DFT results

- Os (P6_3/mmc), freestanding 3.01-nm-thick (11-20)-oriented thin film, conduction along [1-100] at 300 K, 22 atomic planes thick: r²SCAN (remark: not checked against measurements; magnetic here, unlike the bulk, perhaps spuriously; functionals differ widely on its moments) ballistic conductance per width 24.0 G₀/nm, ballistic conductance per cross-sectional area 0.617 ×10¹⁵ S/m², ratio to the bulk's ballistic conductance per area 0.549, ratio to the bulk's conductivity (at the same constant relaxation time) 0.256, share of the ballistic conductance in the majority spin channel 50 %
- TaN (Fm-3m), freestanding 2.2-nm-thick (100)-oriented thin film, conduction along [011] at 300 K, 10 atomic planes thick: PBEsol + non-self-consistent spin-orbit coupling on rescaled r2SCAN geometries (remark: not checked against measurements) ballistic conductance per width 32.1 G₀/nm, ballistic conductance per cross-sectional area 1.14 ×10¹⁵ S/m², ratio to the bulk's ballistic conductance per area 0.721, ratio to the bulk's conductivity (at the same constant relaxation time) 0.553